First-principles data

pristine Al(110) after an uptake of 8.9 F atoms nm⁻², recoil ejection of AlF from the surface, outward-normal kick to the whole AlF group incl. shared ligands, 7 Al-Al and 1 F-Al bonds to the surface, Al 4.31 Å below the highest atom, 0.90 nm² cell, 0 K, single trajectory at 6.032 eV recoil by r²SCAN molecular dynamics => outward z-displacement of AlF at time 206.67 fs 3.50 Å, outward z-displacement of AlF at time 321.09 fs 4.00 Å, outward z-displacement of AlF at time 422.43 fs 4.51 Å, outward z-displacement of AlF at time 474.73 fs 5.02 Å, outward z-displacement of AlF at time 517.23 fs 5.51 Å, outward z-displacement of AlF at time 559.73 fs 6.04 Å